Computed values

compound; space group; system; method; remark; result
rhombohedral carbon (C); R-3m, no. 166; neutral single vacancy (site 1 of 2), 36-atom simulation cell; rev-vdW-DF2; doubtful: the moment doesn't fit the electron count, so bands are partly filled on this k-mesh; theoretical gap between filled and empty levels 0.000 eV
cubic perovskite potassium trifluoromagnesate; -; neutral missing potassium atom, relative to the pure elements, supercell of 40 atoms; PBE+D3; doubtful: it includes the strain energy of another functional's geometry; defect formation energy 7.13 eV
monoclinic NbVO5(010); Cm, no. 8; 3.7 Å thick; RPBE; -; electron affinity 4.20 eV
tetragonal La2HgCuSb4; P-4m2, no. 115; -; PET-MAD-S 1.6 (machine-learned potential); -; volume 26.5 Å³ per atom